{"compound": "samarium(III) telluride", "space_group": "No. 62", "method": "Boltzmann equation in the hybrid HSE06", "share of the lattice thermal conductivity that is tunnelling between modes at 300 K by the Boltzmann equation in HSE06 [%]": 11.58, "mean width of the phonons, as a share of their frequency, in HSE06 at 300 K [%]": 1.3}
{"compound": "ordered BeGeAs₀.₅P₁.₅", "space_group": "No. 5", "method": "Boltzmann equation in the hybrid HSE06", "share of the lattice thermal conductivity that is tunnelling between modes at 300 K by the Boltzmann equation in HSE06 [%]": 0.00, "ratio of the best direction's lattice thermal conductivity to the worst's at 300 K by the Boltzmann equation in HSE06": 1.11, "lattice thermal conductivity in its worst direction at 300 K by the Boltzmann equation in HSE06 [W/(m K)]": 53.24, "mean width of the phonons, as a share of their frequency, at 300 K by the Boltzmann equation in HSE06 [%]": 0.30, "mean lattice thermal conductivity in HSE06 at 300 K [W/(m K)]": 55.7}
{"compound": "L-Mg₂NF", "method": "Boltzmann equation in the hybrid HSE06", "share of the lattice thermal conductivity that is tunnelling between modes at 300 K by the Boltzmann equation in HSE06 [%]": 3.61, "ratio of the best direction's lattice thermal conductivity to the worst's at 300 K by the Boltzmann equation in HSE06": 1.39, "lattice thermal conductivity in its worst direction at 300 K by the Boltzmann equation in HSE06 [W/(m K)]": 12.00, "mean width of the phonons, as a share of their frequency, in HSE06 at 300 K [%]": 2.0, "mean lattice thermal conductivity in HSE06 at 300 K [W/(m K)]": 15.11}
{"compound": "BaSr2Y2Cu2PtO10", "space_group": "Cm", "method": "Boltzmann equation in the hybrid HSE06", "share of the lattice thermal conductivity that is tunnelling between modes at 300 K by the Boltzmann equation in HSE06 [%]": 24.78, "mean width of the phonons, as a share of their frequency, at 300 K by the Boltzmann equation in HSE06 [%]": 4.03}
{"compound": "CuHg₂AlTe₄", "space_group": "No. 31", "method": "Boltzmann equation in the hybrid HSE06", "share of the lattice thermal conductivity that is tunnelling between modes at 300 K by the Boltzmann equation in HSE06 [%]": 5.58, "ratio of the lattice thermal conductivity in HSE06 at 300 K in the best direction to that in the worst": 1.47, "lattice thermal conductivity in HSE06 at 300 K in the worst direction [W/(m K)]": 1.14, "mean width of the phonons, as a share of their frequency, in HSE06 at 300 K [%]": 3.6, "mean lattice thermal conductivity at 300 K by the Boltzmann equation in HSE06 [W/(m K)]": 1.43}
{"compound": "orthorhombic zinc tin nitride", "space_group": "No. 33", "method": "Boltzmann equation in the hybrid HSE06", "share of the lattice thermal conductivity that is tunnelling between modes at 300 K by the Boltzmann equation in HSE06 [%]": 0.48, "ratio of the best direction's lattice thermal conductivity to the worst's at 300 K by the Boltzmann equation in HSE06": 1.08, "lattice thermal conductivity in HSE06 at 300 K in the worst direction [W/(m K)]": 44.2, "mean width of the phonons, as a share of their frequency, at 300 K by the Boltzmann equation in HSE06 [%]": 0.43, "mean lattice thermal conductivity at 300 K by the Boltzmann equation in HSE06 [W/(m K)]": 45.84}
{"compound": "NaTa3O8", "space_group": "Ibam", "method": "Boltzmann equation in the hybrid HSE06", "share of the lattice thermal conductivity that is tunnelling between modes at 300 K by the Boltzmann equation in HSE06 [%]": 23.39, "ratio of the best direction's lattice thermal conductivity to the worst's at 300 K by the Boltzmann equation in HSE06": 1.48, "lattice thermal conductivity in its worst direction at 300 K by the Boltzmann equation in HSE06 [W/(m K)]": 2.69, "mean width of the phonons, as a share of their frequency, at 300 K by the Boltzmann equation in HSE06 [%]": 3.65, "mean lattice thermal conductivity in HSE06 at 300 K [W/(m K)]": 3.21}
{"compound": "AgBTe₂", "space_group": "No. 122", "method": "Boltzmann equation in the hybrid HSE06", "share of the lattice thermal conductivity that is tunnelling between modes at 300 K by the Boltzmann equation in HSE06 [%]": 8.21, "ratio of the best direction's lattice thermal conductivity to the worst's at 300 K by the Boltzmann equation in HSE06": 1.26, "lattice thermal conductivity in its worst direction at 300 K by the Boltzmann equation in HSE06 [W/(m K)]": 1.36, "mean width of the phonons, as a share of their frequency, at 300 K by the Boltzmann equation in HSE06 [%]": 2.80, "mean lattice thermal conductivity in HSE06 at 300 K [W/(m K)]": 1.59}
{"compound": "magnesium nitride chloride", "space_group": "No. 166", "method": "Boltzmann equation in the hybrid HSE06", "share of the lattice thermal conductivity that is tunnelling between modes at 300 K by the Boltzmann equation in HSE06 [%]": 2.50, "ratio of the best direction's lattice thermal conductivity to the worst's at 300 K by the Boltzmann equation in HSE06": 2.54, "lattice thermal conductivity in its worst direction at 300 K by the Boltzmann equation in HSE06 [W/(m K)]": 4.42, "mean width of the phonons, as a share of their frequency, in HSE06 at 300 K [%]": 2.3, "mean lattice thermal conductivity in HSE06 at 300 K [W/(m K)]": 8.94}
{"compound": "ScGaN2", "space_group": "Pmc21", "method": "Boltzmann equation in the hybrid HSE06", "share of the lattice thermal conductivity that is tunnelling between modes at 300 K by the Boltzmann equation in HSE06 [%]": 0.33, "ratio of the best direction's lattice thermal conductivity to the worst's at 300 K by the Boltzmann equation in HSE06": 1.36, "lattice thermal conductivity in its worst direction at 300 K by the Boltzmann equation in HSE06 [W/(m K)]": 37.05, "mean width of the phonons, as a share of their frequency, at 300 K by the Boltzmann equation in HSE06 [%]": 0.67, "mean lattice thermal conductivity in HSE06 at 300 K [W/(m K)]": 45.8}
{"compound": "yttrium(III) oxide", "space_group": "No. 167", "method": "Boltzmann equation in the hybrid HSE06", "share of the lattice thermal conductivity that is tunnelling between modes at 300 K by the Boltzmann equation in HSE06 [%]": 2.67, "ratio of the best direction's lattice thermal conductivity to the worst's at 300 K by the Boltzmann equation in HSE06": 1.07, "lattice thermal conductivity in HSE06 at 300 K in the worst direction [W/(m K)]": 12.2, "mean width of the phonons, as a share of their frequency, at 300 K by the Boltzmann equation in HSE06 [%]": 1.67, "mean lattice thermal conductivity at 300 K by the Boltzmann equation in HSE06 [W/(m K)]": 12.72, "lab value": "Y2O3 (cubic, Ia-3): thermal conductivity = 13.5 W/(m K) (single crystal, 300 K)"}
{"compound": "strontium lutetium oxide", "space_group": "No. 62", "method": "Boltzmann equation in the hybrid HSE06", "share of the lattice thermal conductivity that is tunnelling between modes at 300 K by the Boltzmann equation in HSE06 [%]": 7.69, "ratio of the best direction's lattice thermal conductivity to the worst's at 300 K by the Boltzmann equation in HSE06": 2.72, "lattice thermal conductivity in HSE06 at 300 K in the worst direction [W/(m K)]": 3.36, "mean width of the phonons, as a share of their frequency, at 300 K by the Boltzmann equation in HSE06 [%]": 2.34, "mean lattice thermal conductivity at 300 K by the Boltzmann equation in HSE06 [W/(m K)]": 5.36}
{"compound": "Lu4Hf3O12", "space_group": "P-1", "method": "Boltzmann equation in the hybrid HSE06", "share of the lattice thermal conductivity that is tunnelling between modes at 300 K by the Boltzmann equation in HSE06 [%]": 21.59, "ratio of the lattice thermal conductivity in HSE06 at 300 K in the best direction to that in the worst": 1.4, "lattice thermal conductivity in HSE06 at 300 K in the worst direction [W/(m K)]": 2.55, "mean width of the phonons, as a share of their frequency, in HSE06 at 300 K [%]": 2.8, "mean lattice thermal conductivity at 300 K by the Boltzmann equation in HSE06 [W/(m K)]": 3.02}
{"compound": "SmZnPO", "space_group": "No. 166", "method": "Boltzmann equation in the hybrid HSE06", "share of the lattice thermal conductivity that is tunnelling between modes at 300 K by the Boltzmann equation in HSE06 [%]": 1.79, "ratio of the best direction's lattice thermal conductivity to the worst's at 300 K by the Boltzmann equation in HSE06": 1.80, "lattice thermal conductivity in its worst direction at 300 K by the Boltzmann equation in HSE06 [W/(m K)]": 5.47, "mean width of the phonons, as a share of their frequency, at 300 K by the Boltzmann equation in HSE06 [%]": 1.94, "mean lattice thermal conductivity in HSE06 at 300 K [W/(m K)]": 8.39}
{"compound": "AgGa₅S₈", "space_group": "No. 111", "method": "Boltzmann equation in the hybrid HSE06", "share of the lattice thermal conductivity that is tunnelling between modes at 300 K by the Boltzmann equation in HSE06 [%]": 3.57, "ratio of the best direction's lattice thermal conductivity to the worst's at 300 K by the Boltzmann equation in HSE06": 3.05, "lattice thermal conductivity in HSE06 at 300 K in the worst direction [W/(m K)]": 1.76, "mean width of the phonons, as a share of their frequency, at 300 K by the Boltzmann equation in HSE06 [%]": 1.85, "mean lattice thermal conductivity at 300 K by the Boltzmann equation in HSE06 [W/(m K)]": 4.17}
{"compound": "Al₂(CN₂)₃", "space_group": "No. 167", "method": "Boltzmann equation in the hybrid HSE06", "share of the lattice thermal conductivity that is tunnelling between modes at 300 K by the Boltzmann equation in HSE06 [%]": 5.11, "ratio of the best direction's lattice thermal conductivity to the worst's at 300 K by the Boltzmann equation in HSE06": 1.45, "lattice thermal conductivity in its worst direction at 300 K by the Boltzmann equation in HSE06 [W/(m K)]": 11.71, "mean width of the phonons, as a share of their frequency, at 300 K by the Boltzmann equation in HSE06 [%]": 1.21, "mean lattice thermal conductivity in HSE06 at 300 K [W/(m K)]": 13.5}